Calculated properties

HSE06 predicts that interstitial Ga near the interface of amorphous Al2O3 on amorphous InGaZn4O7 (0.2 Å into the amorphous Al2O3 from interface 1, bonded to 4 O at charge +3, bonded to 3 O + 2 Zn at charge +1, Fermi level at the VBM of amorphous InGaZn4O7, against α-Ga) (remark: one site in one model; includes a wider rearrangement of the stack; the defect moves or rebonds away from this site; not converged with the cell's size; its depth differs with its charge; a hybrid's energy for a metal is a doubtful reference; not checked against measurements) has a formation energy of the defect with charge q = +3 of -6.55 eV.
DD-r2SCAN + one-dimensional multiphonon theory with HSE06 coupling gives Fe replacing Ge in rutile GeO2 (total spin moment of 3 μB in the +1 charge state and 2 μB in the 0 charge state) (remark: other routes probably dominate; such values missed their lab check badly, and real capture can be far faster) a hole-capture cross section of the 0 charge state at 300 K, direct multiphonon process of 1.3e-21 cm².
ωB97X-D3(BJ) predicts that the gas-phase silylation W(CH3)6 + Si2H6 → W(SiH3)(CH3)5 + SiH3CH3 has a length of the newly formed W–Si bond in the first product of 2.51 Å, a Mayer bond order of the new W-Si bond in the first product of 0.98, a first product's Hirshfeld charge on tungsten of 0.53 e, a newly formed Si–C bond distance in product 2 of 1.87 Å, a Mayer bond order of the new Si-C bond in the second product of 1.10 and a Hirshfeld charge on Si in the second product of 0.31 e.
HSE06//r2SCAN+rVV10 gives initially bare tetragonal SrTiO3(001), TiO2-ended, after adsorbing 14.9 HCl per nm² (1.21 nm² cell) (remark: a rebuilt layer, which a real surface needn't reach) a vacuum potential energy step change from the unmodified surface, relative to the deep-slab potential of 2.54 eV.